{"compound": "Ag₅Ca₄Zn₂", "space_group": "P2/m, #10", "method": "DFT (r2SCAN)", "mean Bader basin volume (Ca) [Å³]": 15.1, "mean Bader basin volume (Ag) [Å³]": 29.9, "mean Bader basin volume (Zn) [Å³]": 24.4}